Within rev-vdW-DF2, the reaction Ni(iPr-amd)2(g) + Si2H6(g) → NiSi2(s) + 6 C2H2(g) + 4 HCN(g) + 12 H2(g) (iPr-amd: N,N'-diisopropylacetamidinate) (remark: this method missed its lab check, putting depositions too far uphill) is found to have an electronic reaction energy of 23.33 eV, a reaction free energy with each gas at 1 bar (200 °C) of 6.82 eV, a reaction free energy with each gas at 1 bar (300 °C) of 4.01 eV and a reaction free energy with each gas at 1 bar (400 °C) of 1.16 eV.
the reaction MoO2(acac)2(g) + 11/3 O3(g) → Mo(s) + 10 CO(g) + 7 H2O(g) (acac: acetylacetonate) was studied in rev-vdW-DF2 (remark: this method missed its lab check, putting depositions too far uphill), where its electronic reaction energy equals -14.25 eV, its reaction free energy with each gas at 1 bar (200 °C) equals -24.02 eV, its reaction free energy with each gas at 1 bar (300 °C) equals -25.93 eV and its reaction free energy with each gas at 1 bar (400 °C) equals -27.81 eV.
Within RPBE//rev-vdW-DF2, the reaction 5 Al(CH3CH(CH2)CH3)3(g) + Ni(Me-amd)2(g) → NiAl3(s) + 2 Al(CH3CH(CH2)CH3)2(Me-amd)(g) + 11 CH3C(CH2)CH3(g) + 11/2 H2(g) (Me-amd: N,N'-dimethylacetamidinate) (remark: this method missed its lab check, putting depositions too far uphill) is found to have an electronic reaction energy of 0.16 eV, a reaction free energy with each gas at 1 bar (200 °C) of -9.92 eV, a reaction free energy with each gas at 1 bar (300 °C) of -11.70 eV and a reaction free energy with each gas at 1 bar (400 °C) of -13.49 eV.
the reaction Co(Me-amd)2(g) + 8/3 O3(g) → Co(s) + 4 CO2(g) + 4 HCN(g) + 7 H2(g) (Me-amd: N,N'-dimethylacetamidinate) was studied in optB88-vdW//rev-vdW-DF2 (remark: this method missed its lab check, putting depositions too far uphill), where its electronic reaction energy equals -13.21 eV, its reaction free energy with each gas at 1 bar (200 °C) equals -21.82 eV, its reaction free energy with each gas at 1 bar (300 °C) equals -23.29 eV and its reaction free energy with each gas at 1 bar (400 °C) equals -24.76 eV.
Within optB88-vdW//rev-vdW-DF2, the reaction 5 Ni2Al3(s) + Ni(Me-amd)2(g) → 11 NiAl(s) + 4 AlN(s) + 7/2 C(s) + 9/2 CH4(g) (Me-amd: N,N'-dimethylacetamidinate) (remark: this method missed its lab check, putting depositions too far uphill) is found to have an electronic reaction energy of -15.31 eV, a reaction free energy with each gas at 1 bar (200 °C) of -17.34 eV, a reaction free energy with each gas at 1 bar (300 °C) of -17.68 eV and a reaction free energy with each gas at 1 bar (400 °C) of -18.01 eV.
Within r²SCAN+rVV10//rev-vdW-DF2, the Ir(CH2CHCH2)3 + CH3OH reaction Ir(CH2CHCH2)3(g) + 3/2 CH3OH(g) → Ir(s) + 3 CH3CHCH2(g) + 3/2 HCHO(g) (remark: this method missed its lab check, putting depositions too far uphill) is found to have an electronic reaction energy of -0.32 eV, a reaction free energy with each gas at 1 bar (200 °C) of -2.30 eV, a reaction free energy with each gas at 1 bar (300 °C) of -2.67 eV and a reaction free energy with each gas at 1 bar (400 °C) of -3.03 eV.
Within optB88-vdW//rev-vdW-DF2, the reaction Ti(C6H6)2(g) + 2 SiH4(g) → TiSi2(s) + C6H6(g) + 3 C2H4(g) + H2(g) (remark: this method missed its lab check, putting depositions too far uphill) is found to have an electronic reaction energy of -0.98 eV, a reaction free energy with each gas at 1 bar (200 °C) of -2.13 eV, a reaction free energy with each gas at 1 bar (300 °C) of -2.44 eV and a reaction free energy with each gas at 1 bar (400 °C) of -2.74 eV.
Within r²SCAN+rVV10//rev-vdW-DF2, the reaction 2 Zn(C2H5)2(g) + WO2Cl2(g) → W(s) + 2 Zn(C2H5)Cl(g) + C2H4(g) + 2 CO(g) + 3 H2(g) (remark: this method missed its lab check, putting depositions too far uphill) is found to have an electronic reaction energy of 3.94 eV, a reaction free energy with each gas at 1 bar (200 °C) of 0.10 eV, a reaction free energy with each gas at 1 bar (300 °C) of -0.56 eV and a reaction free energy with each gas at 1 bar (400 °C) of -1.22 eV.
Within optB88-vdW//rev-vdW-DF2, the reaction Ru(chd)(CO)3(g) + 1/2 O2(g) → Ru(s) + C6H6(g) + 3 CO(g) + H2O(g) (chd: 1,3-cyclohexadiene) (remark: this method missed its lab check, putting depositions too far uphill) is found to have an electronic reaction energy of 0.09 eV, a reaction free energy with each gas at 1 bar (200 °C) of -2.51 eV, a reaction free energy with each gas at 1 bar (300 °C) of -3.01 eV and a reaction free energy with each gas at 1 bar (400 °C) of -3.51 eV.
the reaction 5 Ti(N(CH3)2)4(g) + 3 SiH4(g) → Ti5Si3(s) + 20 CH3NCH2(g) + 16 H2(g) was studied in RPBE//rev-vdW-DF2 (remark: this method missed its lab check, putting depositions too far uphill), where its electronic reaction energy equals 21.69 eV, its reaction free energy with each gas at 1 bar (200 °C) equals -0.14 eV, its reaction free energy with each gas at 1 bar (300 °C) equals -3.95 eV and its reaction free energy with each gas at 1 bar (400 °C) equals -7.81 eV.
Within RPBE//rev-vdW-DF2, the reaction Ta(N(CH3)2)5(g) + (CH3)2NNH2(g) → TaN(s) + 4 HN(CH3)2(g) + 2 CH3NCH2(g) (remark: this method missed its lab check, putting depositions too far uphill) is found to have an electronic reaction energy of -1.10 eV, a reaction free energy with each gas at 1 bar (200 °C) of -4.46 eV, a reaction free energy with each gas at 1 bar (300 °C) of -5.11 eV and a reaction free energy with each gas at 1 bar (400 °C) of -5.76 eV.
the reaction 2 Cu(P(CH3)3)(acac)(g) → Cu(s) + Cu(acac)2(g) + 2 P(CH3)3(g) (acac: acetylacetonate) was studied in RPBE//rev-vdW-DF2 (remark: this method missed its lab check, putting depositions too far uphill), where its electronic reaction energy equals 0.63 eV, its reaction free energy with each gas at 1 bar (200 °C) equals 0.02 eV, its reaction free energy with each gas at 1 bar (300 °C) equals -0.09 eV and its reaction free energy with each gas at 1 bar (400 °C) equals -0.19 eV.
Within RPBE//rev-vdW-DF2, the reaction Pt(CH3)2(cod)(g) + 25/4 O2(g) → Pt(s) + 10 CO(g) + 13/2 H2(g) + 5/2 H2O(g) (cod: 1,5-cyclooctadiene) (remark: this method missed its lab check, putting depositions too far uphill) is found to have an electronic reaction energy of -13.58 eV, a reaction free energy with each gas at 1 bar (200 °C) of -23.45 eV, a reaction free energy with each gas at 1 bar (300 °C) of -25.16 eV and a reaction free energy with each gas at 1 bar (400 °C) of -26.88 eV.
Within rev-vdW-DF2, the reaction MoOCl4(g) + 3 SiH3CH3(g) → MoSi2(s) + SiCl4(g) + CO(g) + 5 H2(g) + 2 CH4(g) (remark: this method missed its lab check, putting depositions too far uphill) is found to have an electronic reaction energy of -2.15 eV, a reaction free energy with each gas at 1 bar (200 °C) of -4.95 eV, a reaction free energy with each gas at 1 bar (300 °C) of -5.46 eV and a reaction free energy with each gas at 1 bar (400 °C) of -5.98 eV.
Within rev-vdW-DF2, the reaction MoCl4(g) + 1/2 H2(g) + NH3(g) → MoN(s) + 4 HCl(g) (remark: this method missed its lab check, putting depositions too far uphill) is found to have an electronic reaction energy of 0.17 eV, a reaction free energy with each gas at 1 bar (200 °C) of -0.83 eV, a reaction free energy with each gas at 1 bar (300 °C) of -0.98 eV and a reaction free energy with each gas at 1 bar (400 °C) of -1.13 eV.
the reaction Ni(acac)2(g) + SiH4(g) → NiSi(s) + 2 Hacac(g) + H2(g) (Hacac: acetylacetone (enol), acac: acetylacetonate) was studied in optB88-vdW//rev-vdW-DF2 (remark: this method missed its lab check, putting depositions too far uphill), where its electronic reaction energy equals -1.37 eV, its reaction free energy with each gas at 1 bar (200 °C) equals -2.05 eV, its reaction free energy with each gas at 1 bar (300 °C) equals -2.19 eV and its reaction free energy with each gas at 1 bar (400 °C) equals -2.34 eV.
Within RPBE//rev-vdW-DF2, the reaction 2 Ni(PF3)4(g) + 3/2 [Al(N(CH3)2)3]2(g) → Ni2Al3(s) + 8 PF3(g) + 9 CH3NCH2(g) + 9/2 H2(g) (remark: this method missed its lab check, putting depositions too far uphill) is found to have an electronic reaction energy of 11.70 eV, a reaction free energy with each gas at 1 bar (200 °C) of -4.03 eV, a reaction free energy with each gas at 1 bar (300 °C) of -6.85 eV and a reaction free energy with each gas at 1 bar (400 °C) of -9.65 eV.
Within r²SCAN+rVV10//rev-vdW-DF2, the reaction 1/2 [RhCl(PF3)2]2(g) + 1/4 CH3OH(g) → Rh(s) + 2 PF3(g) + 1/4 CO(g) + HCl(g) (remark: this method missed its lab check, putting depositions too far uphill) is found to have an electronic reaction energy of 2.07 eV, a reaction free energy with each gas at 1 bar (200 °C) of -0.03 eV, a reaction free energy with each gas at 1 bar (300 °C) of -0.41 eV and a reaction free energy with each gas at 1 bar (400 °C) of -0.79 eV.
Within rev-vdW-DF2, the reaction 3 NiCp(NO)(g) + AlCl3(g) → Ni3Al(s) + 6 C2H2(g) + 3 CO(g) + 3/2 N2(g) + 3 HCl(g) (remark: this method missed its lab check, putting depositions too far uphill) is found to have an electronic reaction energy of 11.49 eV, a reaction free energy with each gas at 1 bar (200 °C) of 3.33 eV, a reaction free energy with each gas at 1 bar (300 °C) of 1.83 eV and a reaction free energy with each gas at 1 bar (400 °C) of 0.32 eV.
Within r²SCAN+rVV10//rev-vdW-DF2, the reaction Ni(CH2CHCH2)Cp(g) + 3 CH3CH2OH(g) → Ni(s) + 8/3 CH3CHCH2(g) + 3 CH3CHO(g) (remark: this method missed its lab check, putting depositions too far uphill) is found to have an electronic reaction energy of 0.63 eV, a reaction free energy with each gas at 1 bar (200 °C) of -1.23 eV, a reaction free energy with each gas at 1 bar (300 °C) of -1.57 eV and a reaction free energy with each gas at 1 bar (400 °C) of -1.89 eV.
Within optB88-vdW//rev-vdW-DF2, the net deposition reaction 5 Mo(CO)6(gas) + 3 SiHCl3(gas) + 3 H2(gas) = Mo5Si3(solid) + 30 CO(gas) + 9 HCl(gas) (remark: this method missed its lab check, putting depositions too far uphill) is found to have an electronic reaction energy of 29.81 eV, a reaction free energy with each gas at 1 bar (200 °C) of 9.04 eV, a reaction free energy with each gas at 1 bar (300 °C) of 5.07 eV and a reaction free energy with each gas at 1 bar (400 °C) of 1.15 eV.
the reaction TiCl4(g) + 11/6 (CH3)2NNH2(g) → TiN(s) + 11/6 CH3NCH2(g) + 1/6 N2(g) + 4 HCl(g) + 1/2 NH3(g) was studied in optB88-vdW//rev-vdW-DF2 (remark: this method missed its lab check, putting depositions too far uphill), where its electronic reaction energy equals 1.63 eV, its reaction free energy with each gas at 1 bar (200 °C) equals -1.38 eV, its reaction free energy with each gas at 1 bar (300 °C) equals -1.89 eV and its reaction free energy with each gas at 1 bar (400 °C) equals -2.40 eV.
ScBr3(g) + (5/2) SiH2Cl2(g) = ScSi(s) + (3/2) SiBr2(g) + 5 HCl(g) was studied in RPBE//rev-vdW-DF2 (remark: this method missed its lab check, putting depositions too far uphill), where its electronic reaction energy equals 6.20 eV, its reaction free energy with each gas at 1 bar (200 °C) equals 4.32 eV, its reaction free energy with each gas at 1 bar (300 °C) equals 3.95 eV and its reaction free energy with each gas at 1 bar (400 °C) equals 3.59 eV.